Calculated properties

At the PBEsol level, CaMg$_{9}$Co$_{2}$ intermetallic (P6/mmm) shows a DOS near E$_{F}$ (about ±0.4 eV) of 0.710 states/eV per atom.

According to PBEsol, the silver lead arsenide AgPbAs (P4$_{2}$/mmc) (under an applied pressure of 3 GPa) has a cell volume per atom of 25.7 Å³/atom.

According to SevenNet-l3i5 (machine-learned potential), the yttrium scandium indium nitride Y$_{2}$ScInN$_{4}$ (I4/mmm) has a frequency of the lowest Γ-point optical mode (negative values denote imaginary frequencies) of 134.3 cm-1.

At the rev-vdW-DF2 level, Ge$_{2}$InSbTe$_{5}$ (P3m1) (uniaxial strain ε = +0.8% along [1$\bar{1}$00]) shows a DOS near E$_{F}$ (about ±0.2 eV) of 0.329 states/eV per atom, an E$_{strain}$ of 0.254 meV per atom and a uniaxial stress σ (positive in tension) of 0.344 GPa.